First-principles data

| Formula | Space group | System | Theory | Remark | Result |
|---|---|---|---|---|---|
| MnFe2Ni3 | C2/m | (100) surface, 3.7 Å film | PBEsol+DMFT | - | largest lasting moment of a d shell in the paramagnet 3.601 μB; largest instantaneous moment of a d shell 3.741 μB |
| ordered Mg0.4Hg0.2Zn0.4Se | R3m, no. 160 | - | PET-OMat-S (machine-learned potential) | - | volume 26 Å³/atom |
| Zr5Zn2Sn | Fmmm, no. 69 | V_Zn⁰ center (site 1 of 2), 32-site supercell | HISS | - | density of states within about 0.4 eV of the Fermi level 0.898 states/eV per atom |
| chalcopyrite silver gallium selenide | I-42d, no. 122 | Ta_Ag center, 1 of 10 replaced | HISS | doubtful: the k-points may have missed a band edge, or a crossing of bands | calculated gap between filled and empty levels 0.094 eV |
| La2FeCoCGe2 | Cm | (010) surface, 10.1 Å film | HSE | doubtful: it includes the strain energy of another functional's geometry | surface energy 1.7 J/m2 |
| RuRh2Co2Al5 | Cm, no. 8 | - | HSE | doubtful: it includes the strain energy of another functional's geometry | formation energy -0.9 eV/atom |
| Pr2Pt2In | P4/mbm, no. 127 | - | PBEsol+SOC | - | density of states within about 0.2 eV of the Fermi level 3.217 states/eV per atom; largest spin moment on one atom 1.809 μB; largest orbital moment on one atom, in size 1.663 μB |
| Y8C3NS4 | R-3m, no. 166 | V_C⁰ center, 32-site supercell | GGA-PBEsol | - | density of states within about 0.4 eV of the Fermi level 0.248 states/eV per atom |